Calculated properties

crystal; case; functional; remark; energy of the final state relative to the neutral passivated site alone and a hole at the valence edge of Si0.75Ge0.25 [eV]
Si dangling orbital (•Si≡Ge2Si) in the near-interface region of HfO2/SiO2 on (001)-oriented Si0.75Ge0.25 strained to the Si lattice; 0.6 Å into the Si0.75Ge0.25 from interface 4, the lower (001) face of Si0.75Ge0.25 against SiO2, total charge +1, reaction: Si-H → bare Si + H on a nearby anion; HISS; "one path at one site in one model; the products have a lower arrangement; the same calculation in HSE06 missed its lab check"; 1.50